With r²SCAN-D4//ωB97X-D3(BJ), we obtain for gaseous GeH(SiH3) (name: hydrido(silyl)germanium) (remark: this method's mean absolute error is over its lab check's limit) an ionization energy without geometry relaxation of 8.70 eV.

With PBE0-D3(BJ)//ωB97X-D3(BJ), we obtain for gaseous Mo(CO)2 (name: dicarbonylmolybdenum) (remark: a ground state's spin is unsure) an ionization energy without geometry relaxation of 7.47 eV and an ionization energy (adiabatic) of 7.08 eV.

With ωB97M-V//ωB97X-D3(BJ), we obtain for gaseous PbH (name: lead monohydride) (remark: not checked against measurements) an ionization energy without geometry relaxation of 7.24 eV, an ionization energy (adiabatic) of 7.24 eV, a vertical first electron affinity of 0.76 eV, an EA_ad of 0.78 eV and a vertical detachment energy of the anion of 0.78 eV.

Calculations on gaseous TaEtCl2 (name: dichloro(ethyl)tantalum) with CCSD(T)//ωB97X-D3(BJ) (remark: not checked against measurements; a ground state's spin is unsure) yield an ionization energy without geometry relaxation of 7.35 eV, an adiabatic ionisation potential (AIP) for forming the rearranged cation of 6.67 eV, a vertical first electron affinity of 1.09 eV, an EA_ad of 1.19 eV and a vertical detachment energy of the anion of 1.36 eV.

Calculations on gaseous Se(SiH3)2 (name: bis(silyl)selenium) with B2GP-PLYP-D3(BJ)//ωB97X-D3(BJ) (remark: not checked against measurements) yield an ionization energy without geometry relaxation of 9.13 eV and an ionization energy (adiabatic) of 8.75 eV.

Calculations on gaseous GeMe2(tBu) (name: (tert-butyl)dimethylgermanium) with ωB97M-V//ωB97X-D3(BJ) (remark: not checked against measurements) yield an ionization energy without geometry relaxation of 7.03 eV, an ionization energy (adiabatic) of 6.09 eV, a vertical first electron affinity of 0.62 eV, an EA_ad of 1.34 eV and a vertical detachment energy of the anion of 1.82 eV.

Calculations on gaseous ZrCpCl (name: chloro(cyclopentadienyl)zirconium) with B2GP-PLYP-D3(BJ)//ωB97X-D3(BJ) (remark: not checked against measurements) yield an ionization energy without geometry relaxation of 6.34 eV, an ionization energy (adiabatic) of 6.32 eV and a vertical first electron affinity of 0.63 eV.

With ωB97M-V//ωB97X-D3(BJ), we obtain for gaseous Co(MeCp)(CO) (name: carbonyl(methylcyclopentadienyl)cobalt) an ionization energy without geometry relaxation of 7.34 eV.

Calculations on gaseous Sb(vinyl)Cl2 (name: dichloro(vinyl)antimony) with ωB97M-V//ωB97X-D3(BJ) (remark: not checked against measurements) yield an ionization energy without geometry relaxation of 9.73 eV, an ionization energy (adiabatic) of 9.28 eV, a vertical first electron affinity of 0.15 eV, an EA_ad of 1.75 eV and a vertical detachment energy of the anion of 3.34 eV.

With ωB97M-V//ωB97X-D3(BJ), we obtain for gaseous PFBr (name: bromofluorophosphorus) (remark: not checked against measurements) an ionization energy without geometry relaxation of 8.71 eV, an ionization energy (adiabatic) of 8.51 eV, a vertical first electron affinity of 1.11 eV, an EA_ad of 1.36 eV and a vertical detachment energy of the anion of 1.56 eV.

Calculations on gaseous GeMe3(SMe) (name: (methanethiolato)trimethylgermane) with r²SCAN-D4//ωB97X-D3(BJ) (remark: not checked against measurements) yield an ionization energy without geometry relaxation of 8.20 eV and an ionization energy (adiabatic) of 7.99 eV.

With ωB97M-V//ωB97X-D3(BJ), we obtain for gaseous CF2ClBr (name: bromochlorodifluoromethane) an ionization energy without geometry relaxation of 11.32 eV and an ionization energy (adiabatic) of 10.97 eV.

Calculations on gaseous AlCl(NMe2) (name: chloro(dimethylamido)aluminium) with B2GP-PLYP-D3(BJ)//ωB97X-D3(BJ) (remark: not checked against measurements) yield an ionization energy without geometry relaxation of 8.06 eV, an ionization energy (adiabatic) of 7.06 eV, a vertical first electron affinity of 1.17 eV, an EA_ad of 1.65 eV and a vertical detachment energy of the anion of 2.09 eV.

With r²SCAN-D4//ωB97X-D3(BJ), we obtain for gaseous IrCp(NH3) (name: ammine(cyclopentadienyl)iridium) (remark: not checked against measurements) an ionization energy without geometry relaxation of 5.75 eV, an ionization energy (adiabatic) of 5.73 eV, an AEA (anion rearranges) of 0.32 eV and a VDE of the anion after isomerisation of 0.76 eV.

Calculations on gaseous RhOI2 (name: diiodooxorhodium) with CCSD(T)//ωB97X-D3(BJ) (remark: not checked against measurements) yield an ionization energy without geometry relaxation of 9.06 eV, an adiabatic ionisation potential (AIP) for forming the rearranged cation of 9.53 eV and an EA_ad of 3.40 eV.

With r²SCAN-D4//ωB97X-D3(BJ), we obtain for gaseous VMe (name: methylvanadium) (remark: not checked against measurements) an ionization energy without geometry relaxation of 7.03 eV, a vertical first electron affinity of 0.45 eV, an EA_ad of 0.46 eV and a vertical detachment energy of the anion of 0.47 eV.